First-principles data

GGA-PBE gives the (100) surface of Ni3Sn (Pmmn) (6.4 Å film) an average nearest-neighbour interatomic distance of 2.569 angstrom, a separation of the film's two opposite outermost atomic planes of 4.554 angstrom and a shortest interatomic distance d_min of 2.538 angstrom. GGA-PBEsol gives the (100) surface of NbAs (I41md) (8.6 Å film) an average nearest-neighbour interatomic distance of 2.555 angstrom, a separation of the film's two opposite outermost atomic planes of 6.982 angstrom and a shortest interatomic distance d_min of 2.451 angstrom. GGA-PBE predicts that the (100) surface of CuS2 (Pnnm) (4.7 Å film) has an average nearest-neighbour interatomic distance of 2.130 angstrom, a separation of the film's two opposite outermost atomic planes of 4.119 angstrom and a shortest interatomic distance d_min of 2.049 angstrom. GGA-PBEsol gives the (0001) surface of Mn3Sn (P63/mmc) (4.2 Å film) an average nearest-neighbour interatomic distance of 2.521 angstrom, a separation of the film's two opposite outermost atomic planes of 3.008 angstrom and a shortest interatomic distance d_min of 2.446 angstrom.